| Compound | Symmetry | Theory | Modulus of rigidity [GPa] | Elastic modulus (E) [GPa] |
|---|---|---|---|---|
| Mo₄O₇F | P1 | r²SCAN | 111 | 288 |
| Mg₅Sn₃(CN₂)₂N₆ | R3̄m | GGA-PBEsol | 40 | 109 |
| YGeTaO₆ | P312 | r²SCAN | 79 | 205 |
| HgGe₃Si₄As₂ | C2 | r2SCAN+rVV10 | 49 | 122 |
| Na₆NiSi₂ | P3̄m1 | r²SCAN | 8 | 20 |
| Bi₂ZrO₄Cl₂ | I4/mmm | r²SCAN | 36 | 89 |
| Y₂AlGe₂ | Immm | r²SCAN | 56 | 138 |
| Nd7Mo7O30 | R-3 | r2SCAN+U | 61 | 159 |